We ran HSE06 ΔSCF on r²SCAN+rVV10 geometries on a Mg atom (bonded to 7 C, and to N of the surface) of intact adsorbed MgCp2 on NH2/NH-terminated β-Si3N4(0001) with 6.0 NH2 nm⁻² and 6.0 NH nm⁻² (adsorbate coverage of 0.67 per nm²) (remark: its lab check passed, but had no case like this; partly dissociated, with a bond stretched by over 18%; its calibration, in a metal, may not carry over) and found that its Mg 2p3/2 BE (vs. E_vac of the adsorbate-free surface, one-point calibration to experiment) is 54.75 eV.
When the unimolecular decomposition of MoO2ClI(g) to MoO2Cl(g) and I(g) is calculated with PBE0-D3(BJ)//ωB97X-D3(BJ) (remark: not checked against measurements), the energy required to break the bond at T = 0 K is 2.90 eV.
When the polar Pca2₁ phase of ZrO2 with 18.8 cat.% Sn (zero stress, single Zr26Sn6O64 SQS, homogeneous polarization switching via Pbcm, O ions crossing the cation planes) is calculated with DFT (r2SCAN) (remark: the same calculation in r2SCAN+rVV10 missed its lab check; real films switch at far lower fields), the Ec (intrinsic, max. path slope, forward) is 13.8 MV/cm and the homogeneous-switching coercive field from the path's steepest slope, backward is 13.7 MV/cm.
We ran scalar-relativistic r²SCAN on an isolated Na⁰–Cs⁰ atom pair (lowest-energy electronic state found) and found that its HOMO eigenvalue at an interatomic distance of 1.2 Å is -3.07 eV, its HOMO eigenvalue at an interatomic distance of 1.3 Å is -3.09 eV, its HOMO eigenvalue at an interatomic distance of 1.4 Å is -3.09 eV, its HOMO eigenvalue at an interatomic distance of 1.5 Å is -3.07 eV, its HOMO eigenvalue at an interatomic distance of 1.6 Å is -3.04 eV and its HOMO eigenvalue at an interatomic distance of 1.8 Å is -2.98 eV.
We ran LAK on r²SCAN geometries on an O atom (bonded to 3 Ga; 3.02 Å from the defect) at interstitial H (charge -1; as H on metal; nearest metals Ga at 1.6 Å, Ga at 2.1 Å, Ga at 2.8 Å, Ga at 2.8 Å and Ga at 3.5 Å) in amorphous Ga2O3 (a-Ga2O3) (remark: such values missed their lab check; a learned potential made the glass; usually not the lowest form at this charge) and found that its nuclear quadrupole coupling constant C_Q of ¹⁷O is 5.35 MHz.
When interstitial H near SiO2 on Si-strained Si0.5Ge0.5(001) (amorphous SiO2 layer, 1.8 Å away from interface 1, bonded to 1 silicon atom(s) when the charge is +1 and 1 when it is -1) is calculated with hybrid DFT (HSE06) (remark: one site in one model), the integrated spin density in charge state 0 is 1 μB, the length of the shortest bond formed by the H atom, with Si, charge state 0 is 1.46 Å, the intrinsic atomic orbital (IAO) partial charge of H in charge state 0 is -0.21 e and the largest Hirshfeld-projected spin on any one atom, an Ge atom, charge state 0 is 0.50 μB.
We ran DFT-PBEsol on a single Rh adatom on α-cristobalite SiO2(101) with 4.9 Cl per nm² (unreacted with the surface) (remark: the same calculation in r2SCAN+rVV10 missed its lab check; rests on an intact structure that is metastable against reacting with the surface) and found that its adsorption energy relative to the isolated gas-phase atom (positive = exothermic) is 2.26 eV.
We ran RPBE//r²SCAN+rVV10 on the etch step SF6(g) → 3 F (each on 1 Rh) + SF3 (near the surface, with no covalent bond to it), where the SF3 is held as a cation (SF6 breaking its S-F bond) on bare Rh(111) surface (surface unit cell of 0.99 nm²) (remark: not checked against measurements; its electronic state is in doubt; r2SCAN+rVV10's magnetism here may be an artefact) and found that its adsorption energy E_ads prior to reaction, with negative values for exothermic adsorption is 0.23 eV and its energy of the product relative to the separated reactants is -0.94 eV.